Simulation summary

Q: What does r2SCAN+rVV10 give for a 3-atom W cluster on the bare, p(2×2)-reconstructed Si(100) surface with buckled dimers (best structure from the search, no reaction with the substrate) (remark: this method missed its lab check; may include a change of the surface itself; an atom lies within the surface; the intact adatom is only metastable; rests on an intact structure that is metastable against reacting with the surface)?
A: The cluster binding energy per atom vs. separated adatoms on the surface (positive = bound) is 0.43 eV.